Computed values

ordinary-density a-SiO2 constructed with a bond-switching algorithm, one H2 molecule, at one cell's bottleneck, in a ring of 9 Si and 9 O atoms, centred 2.13 Å from the nearest atom of the undisturbed glass, closest contact H to O 2.24 Å by r2SCAN on r2SCAN+rVV10 geometries (remark: the same calculation in r2SCAN+rVV10 missed its lab check on average over such films; the glass is a bond-switching model) => bottleneck energy of the easiest permeation path through the glass, relative to the permeant in vacuum 0.50 eV, migration energy Em (deepest site to the peak of the lowest-barrier path across the glass) 0.54 eV